Calculated properties

r2SCAN+rVV10 predicts that layered hexagonal GaN alloyed with Li and Si (12.5% and 25% of the cation sublattice, respectively), flat layers imposed (0 GPa, Ga$_{30}$Si$_{12}$Li$_{6}$N$_{48}$ quasirandom supercell, single configuration) has an effective number of nearest neighbors of Ga of 3.9, an average bond length of Ga of 1.950 Å, an effective number of nearest neighbors of Li of 4.2, an average bond length of Li of 2.063 Å, an effective number of nearest neighbors of Si of 4.0 and an average bond length of Si of 1.792 Å.
r2SCAN+rVV10 gives Hf$_{0.5}$Zr$_{0.5}$O$_{2}$:Ga,P (6.25 and 6.25 cat%, respectively) in the monoclinic P21/c phase (0 GPa, Hf$_{14}$Zr$_{14}$Ga$_{2}$P$_{2}$O$_{64}$ quasirandom supercell, single configuration) an effective number of nearest neighbors of Ga of 4.9, an average bond length of Ga of 1.954 Å, an effective number of nearest neighbors of Hf of 6.4, an average bond length of Hf of 2.115 Å, an effective number of nearest neighbors of Zr of 6.3 and an average bond length of Zr of 2.124 Å.
r2SCAN+rVV10 gives layered hexagonal GaN alloyed with Zn and Ti (16.7% and 16.7% of the cation sublattice, respectively), flat layers imposed (on a wurtzite-phase (0001) template at +2% epitaxial strain, single quasirandom Ga$_{32}$Zn$_{8}$Ti$_{8}$N$_{48}$ supercell) an effective number of nearest neighbors of Ga of 3.3, an average bond length of Ga of 1.902 Å, an effective number of nearest neighbors of Zn of 3.3, an average bond length of Zn of 1.963 Å, an effective number of nearest neighbors of Ti of 3.8 and an average bond length of Ti of 1.929 Å.